TbNiGe (Pnma)
functional: DFT (r2SCAN)
remark: metallic, and in good metals electrons carry most of the heat
carrier thermal conductivity at 300 K according to the Wiedemann–Franz law: 15 W/mK
Pugh's ratio B/G: 1.81
longitudinal speed of sound: 4.61 km s⁻¹
sound velocity v_T (shear mode): 2.60 km s⁻¹
Debye-averaged speed of sound: 2.89 km s⁻¹
Debye temperature θ_D: 331 K
lower limit of lattice thermal conductivity: 0.80 W/mK

AsTi (No. 194)
functional: DFT (r2SCAN)
remark: metallic, and in good metals electrons carry most of the heat
carrier thermal conductivity at 300 K according to the Wiedemann–Franz law: 20 W/mK
Pugh's ratio B/G: 1.61
longitudinal speed of sound: 6.29 km s⁻¹
sound velocity v_T (shear mode): 3.67 km s⁻¹
Debye-averaged speed of sound: 4.07 km s⁻¹
Debye temperature θ_D: 468 K
lower limit of lattice thermal conductivity: 1.1 W/mK

As2Ni4Sc (No. 136)
functional: DFT (r2SCAN)
remark: metallic, and in good metals electrons carry most of the heat
carrier thermal conductivity at 300 K according to the Wiedemann–Franz law: 20 W/mK
Pugh's ratio B/G: 2.60
longitudinal speed of sound: 5.75 km s⁻¹
sound velocity v_T (shear mode): 2.90 km s⁻¹
Debye-averaged speed of sound: 3.25 km s⁻¹
Debye temperature θ_D: 410 K
lower limit of lattice thermal conductivity: 1.2 W/mK

CuGa2V (No. 123)
functional: DFT (r2SCAN)
remark: metallic, and in good metals electrons carry most of the heat
carrier thermal conductivity at 300 K according to the Wiedemann–Franz law: 83 W/mK
Pugh's ratio B/G: 1.58
longitudinal speed of sound: 5.57 km s⁻¹
sound velocity v_T (shear mode): 3.27 km s⁻¹
Debye-averaged speed of sound: 3.62 km s⁻¹
Debye temperature θ_D: 453 K
lower limit of lattice thermal conductivity: 1.2 W/mK

Al3Ir2Y (No. 191)
functional: DFT (r2SCAN)
remark: metallic, and in good metals electrons carry most of the heat
carrier thermal conductivity at 300 K according to the Wiedemann–Franz law: 34 W/mK
Pugh's ratio B/G: 1.84
longitudinal speed of sound: 5.45 km s⁻¹
sound velocity v_T (shear mode): 3.06 km s⁻¹
Debye-averaged speed of sound: 3.41 km s⁻¹
Debye temperature θ_D: 394 K
lower limit of lattice thermal conductivity: 0.97 W/mK

CCaNNi (No. 129)
functional: DFT (r2SCAN)
remark: metallic, and in good metals electrons carry most of the heat
carrier thermal conductivity at 300 K according to the Wiedemann–Franz law: 16 W/mK
Pugh's ratio B/G: 2.00
longitudinal speed of sound: 7.41 km s⁻¹
sound velocity v_T (shear mode): 4.06 km s⁻¹
Debye-averaged speed of sound: 4.53 km s⁻¹
Debye temperature θ_D: 606 K
lower limit of lattice thermal conductivity: 1.7 W/mK

Sc4O3N (Pm-3m)
functional: DFT (r2SCAN)
remark: metallic, and in good metals electrons carry most of the heat
carrier thermal conductivity at 300 K according to the Wiedemann–Franz law: 44 W/mK
Pugh's ratio B/G: 1.45
longitudinal speed of sound: 9.19 km s⁻¹
sound velocity v_T (shear mode): 5.51 km s⁻¹
Debye-averaged speed of sound: 6.09 km s⁻¹
Debye temperature θ_D: 815 K
lower limit of lattice thermal conductivity: 2.3 W/mK

Pd6TaZn (No. 123)
functional: DFT (r2SCAN)
remark: metallic, and in good metals electrons carry most of the heat
carrier thermal conductivity at 300 K according to the Wiedemann–Franz law: 47 W/mK
Pugh's ratio B/G: 2.51
longitudinal speed of sound: 4.87 km s⁻¹
sound velocity v_T (shear mode): 2.48 km s⁻¹
Debye-averaged speed of sound: 2.78 km s⁻¹
Debye temperature θ_D: 337 K
lower limit of lattice thermal conductivity: 0.90 W/mK

SeZr (No. 194)
functional: DFT (r2SCAN)
remark: metallic, and in good metals electrons carry most of the heat
Wiedemann–Franz estimate of the electron thermal conductivity in PBEsol at 300 K: 27 W/mK
Pugh's ratio B/G: 1.76
longitudinal speed of sound: 5.56 km s⁻¹
sound velocity v_T (shear mode): 3.16 km s⁻¹
Debye-averaged speed of sound: 3.52 km s⁻¹
Debye temperature θ_D: 386 K
lower limit of lattice thermal conductivity: 0.90 W/mK

B6Nb2Y (No. 191)
functional: DFT (r2SCAN)
remark: metallic, and in good metals electrons carry most of the heat
carrier thermal conductivity at 300 K according to the Wiedemann–Franz law: 65 W/mK
Pugh's ratio B/G: 1.20
longitudinal speed of sound: 9.10 km s⁻¹
sound velocity v_T (shear mode): 5.72 km s⁻¹
Debye-averaged speed of sound: 6.30 km s⁻¹
Debye temperature θ_D: 870 K
lower limit of lattice thermal conductivity: 2.5 W/mK

CuGaPPd4 (No. 123)
functional: DFT (r2SCAN)
remark: metallic, and in good metals electrons carry most of the heat
Wiedemann–Franz estimate of the electron thermal conductivity in PBEsol at 300 K: 62 W/mK
Pugh's ratio B/G: 3.53
longitudinal speed of sound: 4.95 km s⁻¹
sound velocity v_T (shear mode): 2.25 km s⁻¹
Debye-averaged speed of sound: 2.53 km s⁻¹
Debye temperature θ_D: 310 K
lower limit of lattice thermal conductivity: 0.89 W/mK

DyGa2 (P6/mmm)
functional: DFT (r2SCAN)
remark: metallic, and in good metals electrons carry most of the heat
carrier thermal conductivity at 300 K according to the Wiedemann–Franz law: 25 W/mK
Pugh's ratio B/G: 1.32
longitudinal speed of sound: 4.56 km s⁻¹
sound velocity v_T (shear mode): 2.80 km s⁻¹
Debye-averaged speed of sound: 3.09 km s⁻¹
Debye temperature θ_D: 336 K
lower limit of lattice thermal conductivity: 0.75 W/mK

Mg3RhIr2Sn3 (P-62m)
functional: DFT (r2SCAN)
remark: metallic, and in good metals electrons carry most of the heat
carrier thermal conductivity at 300 K according to the Wiedemann–Franz law: 32 W/mK
Pugh's ratio B/G: 2.48
longitudinal speed of sound: 4.38 km s⁻¹
sound velocity v_T (shear mode): 2.24 km s⁻¹
Debye-averaged speed of sound: 2.51 km s⁻¹
Debye temperature θ_D: 286 K
lower limit of lattice thermal conductivity: 0.72 W/mK

Nb2CTeSe (P3m1)
functional: r2SCAN+rVV10
remark: metallic, and in good metals electrons carry most of the heat
electronic thermal conductivity at 300 K from the Wiedemann–Franz law (r2SCAN): 7.0 W/mK
Pugh's ratio B/G: 1.41
longitudinal speed of sound: 4.26 km s⁻¹
sound velocity v_T (shear mode): 2.57 km s⁻¹
Debye-averaged speed of sound: 2.84 km s⁻¹
Debye temperature θ_D: 320 K
lower limit of lattice thermal conductivity: 0.75 W/mK

GaLaNPt (No. 129)
functional: DFT (r2SCAN)
remark: metallic, and in good metals electrons carry most of the heat
carrier thermal conductivity at 300 K according to the Wiedemann–Franz law: 23 W/mK
Pugh's ratio B/G: 2.41
longitudinal speed of sound: 4.64 km s⁻¹
sound velocity v_T (shear mode): 2.40 km s⁻¹
Debye-averaged speed of sound: 2.68 km s⁻¹
Debye temperature θ_D: 307 K
lower limit of lattice thermal conductivity: 0.77 W/mK

1T-Nb2CS2 (P-3m1)
functional: r2SCAN+rVV10
remark: metallic, and in good metals electrons carry most of the heat
electronic thermal conductivity at 300 K from the Wiedemann–Franz law (r2SCAN): 8.0 W/mK
Pugh's ratio B/G: 1.53
longitudinal speed of sound: 5.11 km s⁻¹
sound velocity v_T (shear mode): 3.02 km s⁻¹
Debye-averaged speed of sound: 3.34 km s⁻¹
Debye temperature θ_D: 394 K
lower limit of lattice thermal conductivity: 0.97 W/mK